With r2SCAN meta-GGA, we obtain for cubic Zn₃₂S₃₁ in P4̄3m an energy of formation of -0.93 eV per atom.
Calculations on Ba3SrZrW3O6N6 in Cc with r²SCAN+rVV10 yield a volume of 14.1 Å³ per atom.
With r²SCAN+rVV10, we obtain for the (100) orthorhombic MgZn₂Cl₆ surface in I2₁2₁2₁ a surface energy of 0.38 J/m².
Calculations on the (102) tetragonal Fe₂Co surface in P4/mmm with r2SCAN meta-GGA yield a surface energy of 2.80 J/m².
Calculations on Zr substituting for Ta (ZrTa) in tetragonal tantalum(V) oxide in I4̄ with r²SCAN, against HSE06's band edges yield a defect's donor level, below the conduction-band bottom of 3.34 eV, a defect's acceptor level, above the valence-band top of 1.02 eV and a defect's deepest level, from the nearer band edge of 1.02 eV.
With DFT (PBEsol), we obtain for monoclinic SrMgCdP₂ in P2₁/c an energy of formation of -0.81 eV per atom.
With r2SCAN meta-GGA, we obtain for rock-salt InAs in Fm-3m a bulk modulus of 72 GPa. As measured, InAs (Fm-3m) has a bulk modulus of 40.6 GPa (6-coordinate, high-pressure phase).
With r²SCAN+rVV10, we obtain for monoclinic RbIn₂Te₄ in C2/m an elongation of the equilibrium shape of 1.59, a flatness of the equilibrium shape of 1.27, a share of the equilibrium shape on its main form of face of 27 %, a mean surface energy of the equilibrium shape of 0.27 J/m², a formation energy of a 5 nm particle of -0.531 eV per atom and a sphericity of the equilibrium shape of 0.88.